At the HSE06-D3(BJ)//r2SCAN+rVV10 level, the reaction C6H4N3* + H* → benzotriazole at a full inhibitor layer of benzotriazole (bound by benzotriazole + OH* → C6H4N3* + H2O; 2.1 per nm²) on amorphous SiO2 film surface with an areal OH density of 4.1/nm² (1.45 nm² periodic slab model) (remark: r2SCAN+rVV10 missed its lab check on layers' densities and losses; one patch of a glass that a learned potential made; the saddle covers only part of the step; the slab has a lower form) shows a reaction barrier of 1.97 eV.
At the rev-vdW-DF2//r2SCAN+rVV10 level, the etch step (*Si)3Si• + CH3F(g) → (*Si)3SiF + CH3(g) (the dangling bond taking F from CH3F) on Si(111) with a single hydrogen atom chemisorbed on each first-layer silicon atom (lateral cell size: 1.15 nm²) (remark: r2SCAN+rVV10 missed its lab check on barriers; semilocal DFT tends to lower or remove radicals' barriers) shows an activation energy E_a with respect to the adsorbed reactant state of 0.59 eV, a ΔE_TS vs. isolated reactants of 0.44 eV, a reverse activation energy relative to the adsorbed products of 1.34 eV and an overall activation energy (maximum energy rise from any state to any later state, desorption included) of 0.59 eV.
At the rev-vdW-DF2//r2SCAN+rVV10 level, the reaction Br* + H* → HBr(g) (recombinative desorption) at an adatom and the nearest rest atom (Si-Br and Ge-H) on otherwise clean Si(111)2×2 with adatoms (1.54 nm² simulation cell) (remark: r2SCAN+rVV10 missed its lab check on barriers; the saddle may be that of another motion) shows an activation energy E_a of 1.61 eV, a reverse activation energy from the adsorbed products of 0.01 eV and an overall activation energy, largest rise from any state to a later one, with desorption included of 1.97 eV.
At the rev-vdW-DF2 on r2SCAN+rVV10 geometries level, the reaction Al-O + H2O → Al-OH + H-O of one molecule with one Al-O bond in amorphous Al2O3 (at one 1.72 Å bond picked for a low transition state, with the attacked Al bonded to 4 O, and the leaving O to 3 Al at angles of 127° and 148° to the bond) (remark: barely checked against measurements; a learned potential made the glass; other bonds change too; probably about 0.2 eV too low, to judge by coupled cluster on molecules; the search is unsure in glasses with a metal; includes the molecule's move from another atom, where it may react more easily; the attacked bond doesn't fully break; a higher saddle may lie on the way) shows an E_act with respect to the molecule's most favorable state next to the bond of 0.58 eV.
According to rev-vdW-DF2//r2SCAN+rVV10, the reaction N-H* + N-SiH3* → (N)2SiH2* + H2 (later ligand exchange; following N-H* + SiH3(NiPr2) → N-SiH3* + HNiPr2; the grafted Si is bonded to one NH of the surface) on β-Si3N4(0001) surface with 6.0 NH2/nm² and 6.0 NH/nm² (1.50 nm² simulation cell) (remark: r2SCAN+rVV10 missed its lab check on barriers) has an activation energy E_a of 2.12 eV and a reverse activation energy from the adsorbed products of 2.11 eV.